Formula, Symmetry, Functional, Formation enthalpy [eV/atom]
Ag6TeO6 (silver orthotellurate), R-3, PBEsol, -0.37